Simulation summary

Calculations on V_O near the interface of an amorphous Al₂O₃ layer on bixbyite In₂O₃(001) (5.1 Å from interface 2 in a-Al₂O₃, coordinated by 3 Al) with HSE06 (remark: one site in one model; this method missed its lab check) yield an isotropic Al-27 hyperfine coupling of the atom with the most spin (charge state +1) of 628.8 MHz.